{"compound": "LiGdHg7Zn7Se8S8", "space_group": "Cm, No. 8", "method": "r2SCAN+rVV10", "formation energy [eV/atom]": -0.68}
{"compound": "KBa2Mo2ReO12", "space_group": "C2/c, No. 15", "method": "r2SCAN meta-GGA", "formation energy [eV/atom]": -2.52}
{"compound": "BaIrSn2Ge", "space_group": "I4mm, No. 107", "method": "r2SCAN meta-GGA", "formation energy [eV/atom]": -0.58}
{"compound": "Cs5Mo4AsO16", "space_group": "P-1, No. 2", "method": "r2SCAN meta-GGA", "formation energy [eV/atom]": -2.14}
{"compound": "KGd(CO3)2", "space_group": "R-3, No. 148", "method": "r2SCAN meta-GGA", "formation energy [eV/atom]": -2.26}
{"compound": "W4IrB4", "space_group": "C2/m, No. 12", "method": "r2SCAN meta-GGA", "formation energy [eV/atom]": -0.33}
{"compound": "Zn7Be24SnTe32", "space_group": "P-43m, No. 215", "method": "r2SCANh", "formation energy [eV/atom]": -0.47}
{"compound": "CsRbHf4Zr4N10", "space_group": "P-3m1", "method": "r2SCAN meta-GGA", "formation energy [eV/atom]": -1.68}
{"compound": "KBa7MgAl12SbO24", "space_group": "R3m, No. 160", "method": "r2SCAN meta-GGA", "formation energy [eV/atom]": -3.07}
{"compound": "ScNb3C4", "space_group": "Cmmm", "method": "r2SCAN meta-GGA", "formation energy [eV/atom]": -0.73}
{"compound": "Cs10AgBiCu4Nb4Te20", "space_group": "C2", "method": "r2SCAN meta-GGA", "formation energy [eV/atom]": -0.78}
{"compound": "Ni11Ir24Sb", "space_group": "Pmmm, No. 47", "method": "r2SCAN meta-GGA", "formation energy [eV/atom]": 0.04}